* O-site vacancy in an amorphous InGaZnO₄ model cooled at 270 K/ps, Fermi energy at E_C, chemical potential set by ½O₂: DD-PBE0 (remark: a learned potential made the glass; not checked against measurements) standard deviation over sites of the formation energy (charge +2) 0.74 eV